r2SCAN+D3(BJ)-ATM run on ZnGaAsS (R3m, no. 160), -1.6% biaxial strain in the (0001) plane finished: cell volume per atom = 20.5 Å^3/atom
r²SCAN run on TaNb2CN2 (P-3m1, no. 164) finished: lattice parameter a = 3.127 angstrom, c = 7.747 angstrom, calculated density = 10.30 g/cc, mean nearest-neighbour (NN) spacing = 2.187 angstrom
MS-B86bl run on ordered HfS1.5Se0.25Te0.25 (P3m1, no. 156) (remark: doubtful: it includes the strain energy of another functional's geometry) finished: formation energy from the elements = -1.40 eV/atom
r2SCAN+D3(BJ) run on VMoS2Se2 (R3m), -1.6% biaxial strain in the (0001) plane finished: perpendicular strain ε⊥ along the (0001) normal = 0.820 %
rev-vdW-DF2 run on Sn4H8N2S2 (C2/c, no. 15) finished: hole effective mass (harmonic mean over directions) = 2.166 m0
r²SCAN run on Y3ZrRh4 (P4/mmm, no. 123), +1% biaxial strain in the (001) plane finished: direction-averaged in-plane stress σip (positive for tension) = 2.084 GPa
HSE06 run on BaYAgSe3 (Cmcm), +2% biaxial strain in the (001) plane, other dimensions held finished: calculated smallest direct gap = 2.441 eV
r²SCAN run on zinc metastannate (R-3c, no. 167) finished: calculated Eg = 2.00 eV; vs measured: ZnSnO3 (phase not stated): band gap 3.5 eV (1e+20 carriers per cm³)